{"compound": "MoSi₂ (molybdenum disilicide)", "space_group": "I4/mmm", "system": "oxygen trapped by the molybdenum vacancy, oxygen with 3 Si in its first coordination shell", "method": "r²SCAN", "net Bader charge of oxygen [e]": -1.71, "V_Bader(O) [Å3]": 11.3}
{"compound": "TS geometry for migration of atomic hydrogen into Cu(100)", "system": "10.2 at./nm² of adsorbed H (6 per simulation cell), path linking the weakest-bound atom's most stable surface and subsurface (to 2.15 Å depth) sites, others as surface spectators", "method": "rev-vdW-DF2", "remark": "the saddle leads to a state with another adatom moved", "z(H) − z(top atoms of clean surface) [Å]": -0.25, "nearest-neighbor H–Cu distance [Å]": 1.72, "distance d_H–H to the nearest neighbouring H of the overlayer [Å]": 2.87, "Bader effective charge of H [e]": -0.27}